Formula, Case, Theory, Remark, Net W growth per cycle (300 °C) [atoms/nm²]
"thermal (plasma-free) ALD of W on W(110), WCl6 + CH3CH2OH chemistry", "doses: 10 Pa for 2 s then 100 Pa for 10 s, with 5 s purges", a mean-field microkinetic model on RPBE//rev-vdW-DF2 (worse than guessing on published processes), "this model missed its lab check; no growth of W; that may be false, as this functional puts deposition too far uphill", 0.00